## ScGa2AlN4 (P-42m)
PBE+SOC results
directionally averaged hole effective mass (harmonic mean): 1.649 m_0

## antiperovskite K3AuO
PBEsol+D3 results
remark: doubtful
directionally averaged hole effective mass (harmonic mean): 1.892 m_0